Simulation summary

We ran one-shot HSE06 on r2SCAN+rVV10 orbitals and geometries on a free-standing (111) film of 4 cation layers cut from polar orthorhombic (Pca21) HfO2 (polar axis c, with 1 × (OH⁻ added on the positive face and H⁺ added on the negative face) per 45 Å² cell) (remark: not checked against measurements) and found that its surface formation energy (mean of both faces, relative to the crystal and free H2O at 0 K) is 0.97 J/m^2, its total energy referenced to the bulk monoclinic (P21/c) crystal and isolated H2O molecules at T = 0 K is 413.0 meV per cation, its bulk energy of the parent phase with respect to monoclinic P21/c bulk is 71.9 meV per cation and its total-energy change per pair of compensating surface charges, relative to the bare film, with H2O consumed (negative if favored) is -1.970 eV.
When an isolated slab with 8 metal-atom layers built from bulk ferroelectric Pca21 ZrO2 in the (011) orientation (polar axis c, 1×2 cell, with 1 × (O²⁻ added on the positive face and O²⁻ taken off on the negative face) per 76 Å² cell) is calculated with LDA on r2SCAN+rVV10 geometries (remark: not checked against measurements), the surface formation energy (mean of both faces) is 1.69 J/m^2, the energy difference E − E_m (m: bulk monoclinic P21/c phase) is 537.9 meV per cation, the bulk energy of the parent phase with respect to monoclinic P21/c bulk is 40.1 meV per cation and the vacuum level on the side the polarization points toward minus that on the opposite side is -0.22 eV.
When an unsupported 5-cation-layer Hf0.5Zr0.5O2 (111) slab cleaved from the monoclinic P21/c phase (Hf and Zr in alternate planes, at -3% biaxial strain, bare) is calculated with r2SCAN on r2SCAN+rVV10 geometries (remark: not checked against measurements), the surface formation energy (mean of both faces, relative to the equally strained crystal) is 1.29 J/m^2, the ΔE vs. unstrained bulk m-phase (P21/c) is 453.1 meV per cation, the energy of the bulk counterpart under the same strain above the strain-free bulk P21/c phase is 82.5 meV per cation and the absolute vacuum-level difference between the two surfaces is 0.04 eV.